Within PBEsol on HSE06 geometries, F on O's site next to Nb on Hf's site in monoclinic HfO2 [P21/c] (charge 0, spin 1, on the O site with 3 Hf at a mean 2.08 Å, about C1 symmetry, nucleus: Nb with 6 O at 2.09 to 2.27 Å and 1 F at 2.22 Å, part of the defect and with the most spin) (remark: transition-metal guests' couplings missed their lab check; much of the isotropic part may be the PAW potential's error; the PAW potential put a test molecule's isotropic part far off; the orbital term is left out, and may be large) is found to have a ⁹³Nb isotropic hyperfine coupling constant of -156 MHz.
Within HSE06, Nb on Zr's site next to Y on Zr's site in monoclinic ZrO2 [P21/c] (charge -1, spin 1/2, about C1 symmetry, nucleus: Nb with 7 O at 2.01 to 2.28 Å, part of the defect and with the most spin) (remark: transition-metal guests' couplings missed their lab check; much of the isotropic part may be the PAW potential's error; the PAW potential put a test molecule's isotropic part far off; the orbital term is left out, and may be large) is found to have a ⁹³Nb isotropic hyperfine coupling constant of -250 MHz.